First-principles data

We ran r²SCAN on a Zn atom (bonded to 5 O at 2.02 to 2.21 Å) in a-InGaZnO4 (cooling rate 270 K/ps) (quenched structure 3, no defects) (remark: such values missed their lab check; a learned potential made the glass) and found that its ⁶⁷Zn quadrupole coupling C_Q (eQV_zz/h) is 18.3 MHz and its electric-field-gradient (EFG) asymmetry η is 0.27.

We ran HSE06 on r2SCAN geometries on a Zn atom (bonded to 4 O; 3.98 Å from the defect) at an O vacancy holding one H (charge +1; as H on metal; the missing O was bonded to 2 In and 1 Zn; nearest metals In at 2.0 Å, Zn at 2.1 Å, In at 2.2 Å, In at 3.1 Å and Zn at 3.7 Å) in amorphous ternary oxide containing indium and zinc in a mole ratio of 1 to 1 (remark: such values missed their lab check; a learned potential made the glass) and found that its ⁶⁷Zn quadrupole coupling C_Q (eQV_zz/h) is 10.9 MHz.

When a Zn atom (bonded to 5 O; 3.11 Å from the defect) at an O vacancy (charge 0; the missing O was bonded to 1 In and 2 Zn; nearest metals In at 1.2 Å, Zn at 2.3 Å, Zn at 2.4 Å, In at 3.0 Å and Zn at 3.1 Å) in a-InGaZnO (In:Ga:Zn = 2:1:3) is calculated with LAK on r2SCAN geometries (remark: such values missed their lab check; a learned potential made the glass; includes a lasting rearrangement of the glass), the ⁶⁷Zn quadrupole coupling C_Q (eQV_zz/h) is -15.1 MHz.

When a Zn atom (bonded to 4 O; 2.98 Å from the defect) at an O vacancy (charge +2; the missing O was bonded to 1 In and 2 Zn; nearest metals In at 2.1 Å, Zn at 2.3 Å, Zn at 3.0 Å, Ga at 3.3 Å and Zn at 3.4 Å) in amorphous In-Ga-Zn oxide (In:Ga:Zn = 1:3:6) is calculated with LAK on r2SCAN geometries (remark: such values missed their lab check; a learned potential made the glass), the ⁶⁷Zn quadrupole coupling C_Q (eQV_zz/h) is 15.8 MHz.

When a Zn atom (bonded to 5 O at 1.90 to 2.37 Å) in amorphous In-Ga-Zn oxide (In:Ga:Zn = 4:2:3) (defect-free, quenched sample 6) is calculated with HSE06 on r2SCAN geometries (remark: such values missed their lab check; a learned potential made the glass), the ⁶⁷Zn quadrupole coupling C_Q (eQV_zz/h) is -26.6 MHz.

We ran LAK on r2SCAN geometries on a Zn atom (bonded to 4 O at 1.92 to 2.07 Å) in amorphous ternary oxide containing indium and zinc in a mole ratio of 1 to 3 (quenched structure 2, no defects) (remark: such values missed their lab check; a learned potential made the glass) and found that its ⁶⁷Zn quadrupole coupling C_Q (eQV_zz/h) is -18.8 MHz.

We ran LAK on r2SCAN geometries on a Zn atom (bonded to 4 O; to 5 O without the defect; 2.62 Å from the defect) at an O vacancy holding one H (charge -1; as H on metal; the missing O was bonded to 2 In, 1 Ga and 1 Zn; nearest metals Ga at 1.8 Å, In at 1.9 Å, Zn at 2.6 Å, In at 3.0 Å and Ga at 3.6 Å) in a-InGaZnO (In:Ga:Zn = 1:3:2) (remark: such values missed their lab check; a learned potential made the glass; it may ionize in a larger cell; metals trap two of the electrons, and in HSE06 such forms are almost never as stable as charge +1) and found that its ⁶⁷Zn quadrupole coupling C_Q (eQV_zz/h) is 29.4 MHz.

We ran HSE06 on r2SCAN geometries on a Zn atom (bonded to 4 O; 2.64 Å from the defect) at interstitial H (charge +1; as a hydroxyl; nearest metals Ga at 2.2 Å, Zn at 2.4 Å, Zn at 2.5 Å, Zn at 2.6 Å and Ga at 2.7 Å) in amorphous ternary oxide containing gallium and zinc in a mole ratio of 1 to 1 (remark: such values missed their lab check; a learned potential made the glass) and found that its ⁶⁷Zn quadrupole coupling C_Q (eQV_zz/h) is -32.9 MHz.

We ran HSE06 on r2SCAN geometries on a Zn atom (bonded to 4 O at 1.89 to 2.17 Å) in a-InGaZnO (In:Ga:Zn = 3:1:2) (quenched structure 7, no defects) (remark: such values missed their lab check; a learned potential made the glass) and found that its ⁶⁷Zn quadrupole coupling C_Q (eQV_zz/h) is -25.5 MHz.

We ran r²SCAN on a Zn atom (bonded to 4 O at 1.92 to 2.15 Å) in amorphous In-Ga-Zn oxide (In:Ga:Zn = 1:1:2) (defect-free, quenched sample 6) (remark: such values missed their lab check; a learned potential made the glass) and found that its ⁶⁷Zn quadrupole coupling C_Q (eQV_zz/h) is -22.8 MHz and its electric-field-gradient (EFG) asymmetry η is 0.43.

When a Zn atom (bonded to 4 O; 2.82 Å from the defect) at an O vacancy (charge 0; the missing O was bonded to 4 Zn; nearest metals Zn at 1.7 Å, Zn at 1.9 Å, Zn at 2.1 Å, Zn at 2.8 Å and Zn at 2.9 Å) in amorphous ternary oxide containing indium and zinc in a mole ratio of 1 to 5 is calculated with LAK on r2SCAN geometries (remark: such values missed their lab check; a learned potential made the glass; it may ionize in a larger cell), the ⁶⁷Zn quadrupole coupling C_Q (eQV_zz/h) is 32.5 MHz.

We ran HSE06 on r2SCAN geometries on a Zn atom (bonded to 4 O at 1.91 to 2.03 Å) in amorphous In-Ga-Zn oxide (In:Ga:Zn = 5:1:3) (defect-free, quenched sample 4) (remark: such values missed their lab check; a learned potential made the glass) and found that its ⁶⁷Zn quadrupole coupling C_Q (eQV_zz/h) is -18.0 MHz.

We ran r²SCAN on a Zn atom (with a share of the trapped electrons; neighbours O at 1.97, 1.97 and 2.17 Å; nearest metal Zn at 2.53 Å; 2.25 Å from the defect) at an O vacancy (charge 0; the missing O was bonded to 4 Zn; nearest metals Zn at 1.5 Å, Zn at 1.6 Å, Zn at 2.3 Å, Zn at 2.4 Å and Zn at 3.6 Å) in amorphous ternary oxide containing gallium and zinc in a mole ratio of 1 to 5 (remark: such values missed their lab check; a learned potential made the glass) and found that its ⁶⁷Zn quadrupole coupling C_Q (eQV_zz/h) is 17.0 MHz and its electric-field-gradient (EFG) asymmetry η is 0.72.

We ran HSE06 on r2SCAN geometries on a Zn atom (bonded to 4 O; to 5 O without the defect; 3.82 Å from the defect) at interstitial H (charge +1; as a hydroxyl; nearest metals Ga at 2.4 Å, Ga at 2.4 Å, Zn at 2.4 Å, Ga at 2.7 Å and Zn at 2.8 Å) in a-InGaZnO (In:Ga:Zn = 1:2:1) (remark: such values missed their lab check; a learned potential made the glass) and found that its ⁶⁷Zn quadrupole coupling C_Q (eQV_zz/h) is 23.8 MHz.